Computed values

[binary-encounter-Bethe (BEB) theory on G0W0 levels//ωB97X-D3(BJ)] gaseous [NbF5]2, name: niobium pentafluoride dimer (remark: not checked against measurements): total electron-impact ionization cross section at 500 eV = 11.6 Å², total electron-impact ionization cross section at 1000 eV = 7.46 Å²